First-principles data

Compound & Case & Method & Remark & ⁷¹Ga C_Q [MHz] \\
\hline
amorphous In-Ga-Zn oxide (In:Ga:Zn = 4:2:3) & Ga atom (bonded to 5 O; 3.57 Å from the defect) at interstitial H (charge -1; as a hydroxyl; nearest metals Ga at 2.2 Å, Zn at 2.2 Å, Ga at 2.5 Å, Zn at 2.6 Å and In at 3.1 Å) & HSE06 on r²SCAN geometries & such values missed their lab check; a learned potential made the glass; metals trap two of the electrons, and in HSE06 such forms are almost never as stable as charge +1; includes a lasting rearrangement of the glass & -11.8 \\